Computed values

| formula | symmetry | functional | result |
|---|---|---|---|
| tetragonal intermetallic CrPd2Ag | P4/mmm | r2SCAN | magnetization M 0.00 μB per atom |
| monoclinic C3H15Cl3MnNO3P | P21 | r2SCAN+rVV10 | average manganese spin moment with its induced spin polarisation included 5 Bohr magnetons |
| monoclinic yttrium niobium carbide (Y2Nb2C3) | C2/m | r2SCAN | C11 265 GPa; C12 83.6 GPa; C13 98.0 GPa; C22 311 GPa; C23 63.7 GPa; C33 327 GPa |
| monoclinic C15H9ClO | P21 | r2SCAN+rVV10 | calculated Eg (direct) 1.77 eV |
| orthorhombic PbCu2(SeO3)2Br2 | Cmcm | r2SCAN+U | Vzz at the Se nucleus -34.8 ×10²¹ V/m²; Se quadrupolar asymmetry parameter ηQ 0.12; Vzz at the Br nucleus 16.1 ×10²¹ V/m²; Br quadrupolar asymmetry parameter ηQ 0.58; magnitude of the Br quadrupole coupling constant 120 MHz; frequency of the uppermost Br NQR line 63.5 MHz |
| La2YSn2 | P4/mbm | r2SCAN | Drude plasma frequency 1.85 eV; rms Fermi velocity ⟨v_F²⟩^(1/2) 2.68 ×10⁵ m/s; interconnect figure of merit ρλ 42.7 ×10⁻¹⁶ Ω m²; ωp,min 1.34 eV; maximum plasma frequency 2.07 eV; product of resistivity and electron mean free path along the most favourable axis 36.2 ×10⁻¹⁶ Ω m² |
| monoclinic V2P3O10 | P21/m | r2SCAN+U | energy separation to the next valence band of the same spin 0.05 eV |
| BaZnSiO4 | P63 | r2SCAN | occupation n_2p per O atom 5.3; centroid of the occupied O 2p PDOS (E_VBM = 0) -2.18 eV |
| tetragonal intermetallic ZrIn5 | P4/mmm | r2SCAN | mean Bader atomic volume of zirconium 18.7 Å3; mean Bader atomic volume of indium 26.2 Å3 |
| tetragonal intermetallic Y2VPd9 | P4/mmm | r2SCAN | enthalpy of formation -0.67 eV atom⁻¹ |
| LiBaNpTe3 | Cmcm | r2SCAN+rVV10 | energy separation to the next valence band of the same spin 0.03 eV |
| tetragonal intermetallic Cr3CoRh4 | I4/mmm | r2SCAN | mean Bader atomic volume of chromium 10.2 Å3; mean Bader atomic volume of cobalt 10.9 Å3; mean Bader atomic volume of rhodium 16.2 Å3 |
| orthorhombic gold hafnium nitride (AuHfN) | Pmmn | HSE06 | calculated energy gap 0.00 eV |
| hexagonal intermetallic TiRhIn | P-62m | r2SCAN | free-carrier plasma energy without interband screening 1.86 eV; lowest-energy plasmon 12.76 eV; solar absorptance at zero transmittance 43 %; fraction of daylight transmitted by a 10-nm-thick film 19 %; average interband ε₂ between 800 and 2500 nm 35 |
| Bi4CoFe3O8(AsO4)4 | P-1 | r2SCAN+U | enthalpy of formation -1.33 eV atom⁻¹ |
| stannite Cu2ZnSiTe4 | I-42m | r2SCAN+rVV10 | K0 60 GPa |